First-principles data

| formula | space group | case | theory | result |
|---|---|---|---|---|
| (100) AgS2O6F2 surface | P2_1/c | O termination above SOF, from the bulk band edges | r2SCAN meta-GGA | ionization energy 8.5 eV |
| HfS2 | R-3m | Al_Hf defect | HSE06 hybrid DFT | transition level (+/-) above Ev 0.30 eV; transition level (+/-) below Ec 1.48 eV |